DFT results

Crystal; Symmetry; Case; Theory; Remark; Result
gaseous Ru(dmbd)⁺; -; doublet, cation of: (2,3-dimethylbutadiene)ruthenium; ωB97X-D3(BJ); -; ZPE 3.939 eV
a-SiO2 terminated by OH at an areal density of 4.1 nm⁻²; -; "band of the scissor of CH2 bonded to two C (mixed with the antisymmetric deformation of CH3 bonded to C; one mode per cell) at the reacting site after the step O-H* + Si(nPr)Cl3 → O-Si(nPr)Cl2* + HCl, 1.5 nm² cell"; r2SCAN+rVV10; "not checked against measurements; one small patch, and a learned potential made the glass; the product may have lower forms"; integrated IR absorption intensity per cell, polarised along the surface normal 0.1 km/mol
cubic copper; Fm-3m; C_i–Cl_Cu defect pair, 108-site supercell, 3.93 Å apart, sharing 1 host neighbour, C beside 6 Cu; RPBE on rescaled r2SCAN geometries; "not checked against measurements; may not be converged with the k-mesh"; E_bind (> 0 attractive, < 0 repulsive) 0.006 eV
wurtzite AlN with Sb on 4.17% of the cation sites; -; stress-free, one quasi-random Al46Sb2N48 cell; GGA-PBEsol; -; "clamped static relative permittivity perpendicular to the c axis 9.09; static dielectric constant along c at fixed strain 12.43"
amorphous InGaZnO4 (cooled at 3 K/ps); -; Ga atom (bonded to 5 O at 1.84 to 2.29 Å), defect-free, quenched sample 4; HSE06 on r2SCAN geometries; "such values missed their lab check; a learned potential made the glass"; ⁷¹Ga QCC (C_Q) 17.8 MHz
diamond cubic Si; Fd-3m; interstitial Zr, charge 0, spin 1, about C3v symmetry, nucleus: Si with 4 Si at 2.31 to 2.47 Å and 1 Zr at 2.53 Å, 2.53 Å from the atom with the most spin, mean of 3 alike; DD-PBE0 on HSE06 geometries; "the ground state is unsure; not fully relaxed; the isotropic part lacks core polarization"; "²⁹Si isotropic hyperfine coupling constant -10.3 MHz; anisotropic part b of the silicon-29 hyperfine interaction (where A∥ = a + 2b) -0.73 MHz"
SiO2 on the polar faces of 4H-SiC; -; "added N atom (bonded to 1 C at 1.28 Å and 1 Si at 1.67 Å with an angle of 126°; 4.2 Å into the 4H-SiC from the interface at the Si face (0001) of 4H-SiC) at a C vacancy with 3 N in place of 3 Si beside it (charge -3; 3.8 Å into the 4H-SiC from the interface at the Si face (0001) of 4H-SiC) in a stack"; PBEsol ΔSCF on HSE06 geometries; "atoms' shifts narrowly missed their lab check; one small model of the interface; includes a wider rearrangement of the stack; atoms move off their sites"; N 1s binding energy relative to the 4H-SiC valence band maximum, calibrated to one measured line 394.64 eV
gas-phase reaction InH2(NH2) → InH(NH2) + H; -; -; CCSD(T)//PBE0-D3(BJ); not checked against measurements; bond dissociation enthalpy (BDE) at 298 K 304.0 kJ mol⁻¹
Fe-doped polar orthorhombic HfO2 (Pca2₁) with Fe on 12.5% of cation sites and charge-compensating vacancies on 3.12% of O sites; -; stress-free, one quasi-random Hf28Fe4O62 cell, single domain, axis 1 the long one and 3 along the polarization as counted from fluorite; GGA-PBEsol; "not checked against measurements; the gap is narrow, which makes responses unsure"; "stiffness matrix element C44 72 GPa; stiffness matrix element C55 56 GPa; stiffness matrix element C66 88 GPa"
O impurity at the hcp Ru (11-22)[1-100] symmetric tilt GB; -; interstitial, 4.23 solute atoms per nm²; PBEsol + Landauer transport; "the same calculation in r2SCAN missed its lab check on pure metals' clean boundaries; may not be converged"; "ΔγGB (specific resistance change from the clean GB) 0.232 fΩ m²; RA 0.625 fΩ m²; R̄ 51.0 %; areal Landauer conductance 0.8167 ×10¹⁵ S/m²"
In + Br dissociation channel of the isolated InBr molecule; -; -; ωB97M-V//ωB97X-D3(BJ); not checked against measurements; ΔE_diss(0 K) 3.78 eV
an O vacancy with added S near the interface of amorphous SiO2 on amorphous InGaZnO4 (model 2); -; 1.2 Å into the amorphous InGaZnO4 from interface 1; HSE; "one site in one model; the defect moves or rebonds away from this site; a nearby site is lower; a lower structure may be missing; its depth differs with its charge; not checked against measurements"; "Eb(S) at constant q = +2 (vs. free S atom, Eb > 0 means bound) 2.24 eV; binding energy of S relative to a free S atom (positive if bound), Fermi level at the VBM of amorphous InGaZnO4 2.24 eV; dissociation energy for release of a free S atom, EF at midgap of a-InGaZnO4 2.24 eV"